DFT results

Tl2InScF6 (space group Fm-3m) by DFT (PBEsol) -> conduction-band effective mass 0.53 m_e
MgCdSiGeO6 (space group R3), +2.25% biaxial strain in the (0001) plane by DFT (PBE) -> conduction-band effective mass 0.28 m_e
SiO2 (space group #5) by DFT (PBEsol) -> conduction-band effective mass 0.58 m_e; vs observed: SiO2 (amorphous): electron mass 0.5 m_e (film, tunnelling effective mass, thermally grown thin oxide, Fowler-Nordheim tunnelling)
cotunnite-type SnCl2 (space group #62), (100)-plane biaxial strain: +4.5%, cell clamped out of plane by GLLB-SC (remark: doubtful) -> conduction-band effective mass 1.00 m_e
Pb2InNbO6 (space group #38), under biaxial strain of +2% in the (100) plane by DFT (PBE) -> conduction-band effective mass 0.77 m_e
ZnGeO2 (space group #99), fixed SnGeO2 cell by r2SCAN+rVV10 -> conduction-band effective mass 0.47 m_e
InGaScAlO6 (space group #8), under biaxial strain of -1.5% in the (001) plane by DFT (PBE) -> conduction-band effective mass 0.34 m_e
B1 RbCl by DFT (PBEsol) -> conduction-band effective mass 0.42 m_e; vs observed: electron mass 1.03 m_e (polaron mass, cyclotron resonance)
K2AuAs (space group #63), under biaxial strain of -1% in the (001) plane by GLLB-SC -> conduction-band effective mass 0.38 m_e
TiSiO4 (space group #65) by DFT (PBEsol) -> conduction-band effective mass 0.81 m_e
SnHf3O8 (space group #156), under biaxial strain of +1.5% in the (0001) plane by SCAN -> conduction-band effective mass 1.04 m_e
HfSn3O8 (space group #47), strained +0.75% in shear between [100] and [001] by rev-vdW-DF2 -> conduction-band effective mass 0.23 m_e